Compound & Symmetry & System & Functional & Remark & Result \\
\hline
hexagonal Y3RuAl3Sn2 & P-62m & - & r2SCAN meta-GGA & - & density of states N(E) averaged over approximately EF ± 0.2 eV 0.292 states/eV per atom \\
tetragonal Ta8Cr & I4/mmm & (110) surface plane, 6.9 Å thick layer & HSE06 hybrid DFT & - & density of states N(E) averaged over approximately EF ± 0.2 eV 0.991 states/eV per atom \\
tetragonal Ca4Sb2N & I4/mmm & (100) surface plane, 4.7 Å thick layer & r2SCAN+SOC & doubtful & density of states N(E) averaged over approximately EF ± 0.2 eV 0.921 states/eV per atom \\
tetragonal Zr2NbPd & P4/mmm & - & HISS & - & density of states N(E) averaged over approximately EF ± 0.2 eV 0.677 states/eV per atom; average vF 4.954 10⁵ m/s \\
Ir4Rh & I4/m & (110) surface, 8.5 Å film & r2SCAN+SOC & - & density of states N(E) averaged over approximately EF ± 0.2 eV 1.258 states/eV per atom \\
tetragonal TaVW4 & P4/mmm & (110) surface plane, 6.7 Å thick layer & GGA-PBEsol & - & density of states N(E) averaged over approximately EF ± 0.2 eV 0.949 states/eV per atom \\
rhombohedral MgScS2 & R-3m & (10-10) surface plane, 10.4 Å thick layer & HSEsol & - & density of states N(E) averaged over approximately EF ± 0.2 eV 0.197 states/eV per atom \\
Zr2TiN & Immm & (100) surface, 4.9 Å film & GGA-PBEsol & - & density of states N(E) averaged over approximately EF ± 0.2 eV 0.949 states/eV per atom \\